The (10-11) surface of Ag3Mo3O9(AsO4) (space group R-3m) was studied in r2SCAN meta-GGA, where its ionization potential equals 6.7 eV.